Computed values

## bare Cu(111) versus 4H-SiC(0001), with one OH on each top Si atom, initial uptake of (cyclopentadienyl)tris(dimethylamido)hafnium with no inhibitor, precursor at 10 Pa
transition-state theory on r2SCAN+rVV10 (no better than guessing on published processes) results
remark: this method missed its lab check on sticking probabilities; first steps on ideal surfaces, not a film's selectivity; this approach missed its lab check on selectivity; uptake on Cu(111) may be too high; uptake on hydroxylated SiC may be too high
lg of the uptake rate on Cu(111) relative to that on hydroxylated SiC, at 150 °C: 1.4
lg of the uptake rate on Cu(111) relative to that on hydroxylated SiC, at 250 °C: 2.5
lg of the uptake rate on Cu(111) relative to that on hydroxylated SiC, at 350 °C: 2.6